Computed values

At the transition-state theory on r2SCAN+rVV10 level, the reaction Ru(tmm)(CO)3 → C7H5O3Ru* + H* (by C-H scission; Ru(tmm)(CO)3 = tricarbonyl(trimethylenemethane)ruthenium) at a full inhibitor layer of acetylacetone (enol) (bound by Hacac → C5H7O2* + ½ H2; 3.3 per nm²) on clean Mo(110) (1.54 nm² surface unit cell, gas-phase pressure of 10 Pa) (remark: not checked against measurements; assumes that the H is carried off; with estimated vibrations) shows a log10 of the net rate per site in s⁻¹, ignoring competing reactions (150 °C) of -31.0, a log10 of the net rate per site in s⁻¹, ignoring competing reactions (250 °C) of -25.7 and a log10 of the net rate per site in s⁻¹, ignoring competing reactions (350 °C) of -22.0.
According to PBE0-D3(BJ), gaseous CH3CH(CH3)NH2 has a dipole moment of 1.26 D, a HOMO energy of -6.86 eV, a theoretical HOMO-LUMO gap of 6.64 eV, a zero-point energy of 317.6 kJ/mol and a standard entropy at 298 K of 299 J/(mol K).
According to r2SCAN on r2SCAN+rVV10 geometries, intact adsorbed CF3COOH on dried amorphous SiO2, with strained, exposed Si and 1.4 free OH per nm² (coverage 0.69 per nm²) (remark: one small patch, and a learned potential made the glass; the surface is metastable, as it has a lower form; at best metastable, as a reacted form is lower) has a shift of the vacuum level by the adsorbate (relative to the adsorbate-free surface) of -0.72 eV.
According to r2SCAN+rVV10, atomic Cl adsorbed on β-Si3N4(0001) with 6.0 Si-H and 6.0 NH per nm² (coverage 0.67 per nm²) (remark: the gap nearly closes, so it's sensitive to the cell and method) has a shortest hydrogen bond (N-H···Cl, from the surface's H to the acceptor) of 2.28 Å.
According to r2SCAN + T-matrix and Boltzmann transport, a vanadium-for-carbon substitution in 4H-silicon carbide (4H phase, k site of the C sublattice, net charge +3, off-center relaxation of V to a vacancy–interstitial-type geometry, N_def = 1 x 10^20 cm^-3, no phonon scattering by free electrons or holes) (remark: this method missed its lab check on dopants that give free carriers; the defect's scattering is probably a little low) has a mean phonon-defect scattering rate (2 THz) of 0.73 ns⁻¹, a mean phonon-defect scattering rate (3 THz) of 5.9 ns⁻¹, a mean phonon-defect scattering rate (4 THz) of 76 ns⁻¹, a mean phonon-defect scattering rate (6 THz) of 150 ns⁻¹, a mean phonon-defect scattering rate (8 THz) of 250 ns⁻¹ and a mean phonon-defect scattering rate (12 THz) of 220 ns⁻¹.
At the RPBE level, interstitial H at the metastable form of the coincidence interface of Al-terminated θ-CuAl2(001) with N-terminated WC-type TaN(0001) (one solute atom per 1.08 nm², matched at 3:15 surface cells, rotated by 15°, TaN strained by 0.1% and -3.7%) (remark: the same calculation in r2SCAN missed its lab check; an idealized interface, with no sites tried inside the TaN; the clean interface may be only metastable; a lower structure may exist; the fracture surfaces are metastable; the conductor would break within itself first) shows a Rice-Wang change in the work of separation per solute atom (negative if embrittling) (solute on the CuAl2 fracture surface) of -0.17 eV.
According to DFT (LDA), polar orthorhombic (Pca21) HfO2 with Gd on 12.5% of the cation sites, Ge on 6.25% of the cation sites and compensating vacancies on 3.12% of the O sites (stress-free, one quasi-random Hf26Gd4Ge2O62 cell, single domain, axis 1 the long one and 3 along the polarization as counted from fluorite) (remark: not checked against measurements) has an elastic constant C11 of 341 GPa, an elastic constant C22 of 342 GPa, an elastic constant C33 of 352 GPa, an elastic constant C23 of 108 GPa, an elastic constant C13 of 116 GPa and an elastic constant C12 of 141 GPa.
According to DFT (r2SCAN), Pca21-phase ZrO₂ doped with 12.5% Gd and 6.25% Ge (cation-site basis) and containing 3.12% compensating O vacancies (O-site basis) (zero external stress, random alloy modelled by one Zr₂₆Gd₄Ge₂O₆₂ SQS) (remark: the polar phase is strongly distorted) has a mean static permittivity (at fixed strain) of 33.1, a static permittivity along the long axis a (at fixed strain) of 22.3, a static permittivity along b (at fixed strain) of 29.4 and a static permittivity along the polar axis c (at fixed strain) of 47.4.